{"formula": "monoclinic Cd2MgZn3O6", "sg": "Cm", "xc": "r²SCAN", "remark": "doubtful: it includes the strain energy of another functional's geometry", "formation energy referenced to the P21 phases of CdZn2O3 and CdMg2O3 [meV per atom]": -0.756}